formula; space group; case; method; remark; result
Ba2GaSi; Amm2; -; r²SCAN; -; "mass per unit volume 4.581 g/cc; b lattice parameter 4.975 angstrom; unit-cell parameter c 12.69 angstrom"
Al₄NiRhRu₂; Pmm2, No. 25; -; optB86b-vdW; -; E_form -0.79 eV per atom
Sc2CdO4; R3m; -; r²SCAN; -; E_form -2.99 eV per atom
Ga₂Ta₃; P4/mbm, No. 127; -; r²SCAN; -; DOS within ~0.2 eV of EF 0.292 states/eV per atom
Zn₂MgTe₃; Cmc2₁, No. 36; -; CAM-B3LYP; -; volume 30.6 Å3/atom
Pd₂Au₃; Immm, No. 71; -; GGA-PBEsol; -; "mass per unit volume 16.72 g/cc; mean nearest-neighbor separation 2.807 angstrom; length of lattice vector a 2.875 angstrom; b lattice parameter 3.929 angstrom; unit-cell parameter c 14.13 angstrom; average distance from the Pd site to its 14 nearest neighbors 2.982 angstrom"
SiF₄; I4̄3m, No. 217; -; rVV10; without LO-TO splitting; maximum zone-center phonon frequency (no LO-TO splitting) 923 cm⁻¹
ScAs₃Te₆; R3m, No. 160; -; r²SCAN+D3(BJ); -; E_form -0.34 eV per atom
Zn₂Cu₂CaBa; P3̄m1, No. 164; -; PET-MAD-S 1.6 (machine-learned potential); without LO-TO splitting; maximum zone-center phonon frequency (no LO-TO splitting) 176 cm⁻¹
Al₂InN₃; P3̄m1, No. 164; -; RS-DDH; -; calculated bandgap 3.88 eV
Cd₄Mo; Im3̄m, No. 229; on the lattice of MoIn4; HISS; -; net magnetization 0.80 μ_B/atom
InAl5As3Sb3; P3m1; -1.5% biaxial strain in the (11-20) plane, other dimensions held; DFT-LDA; -; "strain energy per atom 5.655 meV atom⁻¹; average in-plane stress (σxx + σyy)/2 (tensile > 0) -2.381 GPa"